DFT results

## YScInAl [P4mm, #99], neutral scandium on the yttrium site, 32-atom host supercell
r2SCAN+SOC results
density of states N(E) averaged over approximately EF ± 0.4 eV: 0.577 states/eV per atom

## Co2ZrSi2 [I4/mmm, #139], indium incorporated on the cobalt sublattice, with 25% indium
WC results
density of states N(E) averaged over approximately EF ± 0.4 eV: 0.551 states/eV per atom

## Y6PtTe3S2 [C2/m]
mBEEF results
density of states N(E) averaged over approximately EF ± 0.4 eV: 0.413 states/eV per atom

## Fe2IrZn [Cmmm, #65]
BEEF-vdW results
density of states N(E) averaged over approximately EF ± 0.4 eV: 0.839 states/eV per atom
spin polarization near the Fermi level: -24.01 %
largest local magnetic moment (spin contribution): 2.437 μB

## TiIrCoAl [F-43m, #216], nickel incorporated on the iridium sublattice, site fraction 1/8
DFT (PBEsol) results
density of states N(E) averaged over approximately EF ± 0.4 eV: 0.556 states/eV per atom
spin polarization near the Fermi level: 26.93 %
total spin moment ms of the cell: 6.065 μB
largest local magnetic moment (spin contribution): 0.916 μB

## LiIrPb2O6 [R3, #146], neutral lithium self-interstitial, 30-atom host supercell
optB88-vdW results
density of states N(E) averaged over approximately EF ± 0.4 eV: 0.405 states/eV per atom

## RhAuCu4 [F-43m], neutral Cu-on-Rh antisite, 24-atom cell
DFT (PBEsol) results
density of states N(E) averaged over approximately EF ± 0.4 eV: 0.467 states/eV per atom

## SnSi6C2Ge5 [R3m, #160]
GFN1-xTB (tight binding) results
density of states N(E) averaged over approximately EF ± 0.4 eV: 0.112 states/eV per atom

## LuPt2Si2 [P4/nmm, #129], yttrium incorporated on the lutetium sublattice, site fraction 1/8
r2SCAN meta-GGA results
density of states N(E) averaged over approximately EF ± 0.4 eV: 0.409 states/eV per atom

## Rh7Sn [Fm-3m], Sb substituting for Sn, 1 in 4
DFT-LDA results
density of states N(E) averaged over approximately EF ± 0.4 eV: 1.120 states/eV per atom

## ZrTi6N7 [R-3m, #166]
DFT (PBEsol) results
density of states N(E) averaged over approximately EF ± 0.4 eV: 0.402 states/eV per atom

## Ta4CoP [P4/mcc, #124], carbon incorporated on the phosphorus sublattice, site fraction 1/4
optB88-vdW results
density of states N(E) averaged over approximately EF ± 0.4 eV: 0.770 states/eV per atom

## Ti5Mo [P-1]
r2SCAN+SOC results
density of states N(E) averaged over approximately EF ± 0.4 eV: 1.186 states/eV per atom

## CoNiCuSi [F-43m, #216]
DFT (PBEsol) results
density of states N(E) averaged over approximately EF ± 0.4 eV: 0.616 states/eV per atom

## VPd4Ni3Ge4 [P-4m2, #115]
MGGAC results
density of states N(E) averaged over approximately EF ± 0.4 eV: 0.389 states/eV per atom
spin polarization near the Fermi level: -17.33 %
largest local magnetic moment (spin contribution): 1.861 μB

## CaYAgAl [F-43m, #216], neutral aluminum on the silver site, 32-atom host supercell
DFT-LDA results
density of states N(E) averaged over approximately EF ± 0.4 eV: 0.577 states/eV per atom